Simulation summary

Q: What does r2SCAN give for cubic Cl6K2W (Fm-3m, cubic)?
A: The volume is 26.1 A^3/atom.

Q: What does r2SCAN give for tetragonal Al2O6PbTi (I-42m, tetragonal)?
A: The volumetric mass density is 6.666 g/cc, the avg. NN distance rNN is 1.970 angstrom, the unit-cell parameter a is 5.241 angstrom, the unit cell dimension c is 7.346 angstrom and the ⟨dNN⟩ (Ti site, 4-fold coordination) is 1.995 angstrom.